Computed values

## H at the Cu(111)‖3C-SiC(111) coincidence interface, SiC being Si-terminated, one solute per 0.72 nm² of interface, lattice-matched at 13:9 surface cells with a 13.9° twist, mismatch strain of -1.4% and -1.4% taken up by SiC
RPBE results
remark: not checked against measurements; an idealized interface, with no sites tried inside the SiC
solute binding energy at the most stable site relative to an interstitial site in bulk Cu, negative if bound: -0.15 eV

## diamond cubic Si (space group Fd-3m), N on Si's site, charge +1, no free-carrier scattering, 1e20 defects/cm³
r²SCAN + T-matrix and Boltzmann transport results
remark: this method missed its lab check on dopants that give free carriers
average phonon-defect scattering rate at 1 THz: 0.015 ns⁻¹
average phonon-defect scattering rate at 1.5 THz: 0.083 ns⁻¹
average phonon-defect scattering rate at 2 THz: 0.31 ns⁻¹
average phonon-defect scattering rate at 3 THz: 3.2 ns⁻¹
average phonon-defect scattering rate at 4 THz: 29 ns⁻¹
average phonon-defect scattering rate at 6 THz: 73 ns⁻¹

## gas-phase ion-pair formation e⁻ + CoCp(CO) → CoCp⁻ + CO⁺ + e⁻
ωB97M-V//ωB97X-D3(BJ) results
remark: not checked against measurements; a structure keeps a stray imaginary mode
thermochemical reaction threshold ΔE(0 K): 15.30 eV

## SiO<sub>2</sub> on polar 4H-SiC surfaces, C atom (bonded to 4 Si at 1.86 to 1.90 Å; 3.1 Å from the defect's centre; 6.4 Å into the 4H-SiC from the interface at the Si face (0001) of 4H-SiC) at Si on C's site (charge 0; 6.4 Å into the 4H-SiC from the interface at the Si face (0001) of 4H-SiC) in a stack
PBEsol ΔSCF on HSE06 geometries results
remark: atoms' shifts narrowly missed their lab check; one small model of the interface
C 1s CLS vs. the same atom with the defect absent: -0.05 eV
initial-state contribution to the C 1s core-level shift relative to the same atom without the defect: 0.00 eV
final-state (screening) contribution to the C 1s binding energy shift relative to the same atom in the defect-free structure: -0.05 eV

## Si-N cleavage reaction in the SiN_x wet etch by aqueous HF (model cluster SiF<sub>3</sub>-NH<sub>2</sub>), 3 additional explicit water molecules, 1 M etchant, associative mechanism
ωB97M-V/SMD//B3LYP-D4 results
remark: this method missed its lab check; the change with temperature is unreliable; ωB97M-V's Si-N barriers are far below those from measured etch rates
effective activation Gibbs energy at 80 °C (maximum rise above the lowest preceding minimum, reactants included): 73.0 kJ mol⁻¹
log10 of the reaction rate per bond in 1/s from the Eyring equation at 80 °C with 1 M etchant: 2.1

## single F-for-O substitution in amorphous-phase InGaZnO<sub>4</sub>, original O-site coordination: 1 Ga + 2 In at 1.82, 2.10 and 2.11 Å, respectively
HSE06 hybrid DFT results
remark: a learned potential made the glass; not checked against measurements; one site in one model
reaction energy for filling the oxygen vacancy with ½F<sub>2</sub> (charge state 0 → +1, Fermi level at the CBM, negative if favorable): -4.69 eV
reaction energy for filling the oxygen vacancy with ½F<sub>2</sub> (charge state +2 → +1, Fermi level at the CBM, negative if favorable): -4.96 eV

## free-standing (10-11) film of 8 cation layers cut from hexagonal (P-3m1) La2O3, indices defined for lattice constants 3.9, 3.9, 6.1 Å, nothing adsorbed
r²SCAN+rVV10 results
remark: the same calculation in HSE06 missed its lab check; the k-mesh can miss a band edge
ionization energy from the bulk VBM averaged over both surfaces: 2.35 eV

## wurtzite ZnO with Ca on 41.7% of the cation sites, stress-free, one quasi-random Zn28Ca20O48 cell, single domain
HSE06 hybrid DFT results
remark: not checked against measurements
C<sub>11</sub>: 154 GPa
C<sub>12</sub>: 98 GPa
C<sub>13</sub>: 91 GPa
C<sub>33</sub>: 96 GPa
C<sub>44</sub>: 38 GPa

## monoclinic (P21/c) Hf0.5Zr0.5O2 with Sb on 12.5% of the cation sites and compensating vacancies on 3.12% of the O sites, stress-free, one quasi-random Hf14Zr14Sb4O62 cell
DFT (PBEsol) results
remark: not checked against measurements
total energy difference with respect to the polar Pca2_1 polymorph: -31.0 meV per formula unit

## AlN (space group #186), wurtzite, uniaxial tension along [10-11], all other stress components relaxed
DFT (PBEsol) results
remark: not checked against measurements
nominal tensile strain at the stress maximum: 21.2 %

## Ti at the Σ11 (113)[1-10] symmetric tilt grain boundary in fcc Rh, one solute atom per 0.84 nm²
r2SCAN meta-GGA results
remark: not checked against measurements
free-surface segregation energy, ΔE<sub>seg</sub>^FS, relative to substitutional solute in bulk Rh, for the lowest-energy site on either fracture surface (negative = segregation favored): -0.11 eV

## aqueous cleavage of the Si-F bond of Si(OSiH3)3-F (a cluster model of fluorinated SiO2) by NH3, 3 additional explicit water molecules, 1 M etchant, associative mechanism
PBE0-D3(BJ)/SMD//B3LYP-D4 results
remark: this method missed its lab check; the change with temperature is unreliable
log10 of the reaction rate per bond in 1/s from the Eyring equation at 80 °C with 1 M etchant: -2.5